Calculated properties

Within DFT-r2SCAN, KP₂S₆Sb [P2₁] is found to have a bulk modulus of 15 GPa.
Within r2SCAN+rVV10, Au₄Ga₄K [P4₂/nmc] is found to have a density of 10.06 g/cm³, a cohesive energy of 3.38 eV/atom and a states at Fermi level of 0.36 per eV per atom.